Within HSE06, the (101) surface of VW4Si3 (I4/mcm) (10.7 Å film) is found to have a computed energy band gap of 0.00 eV.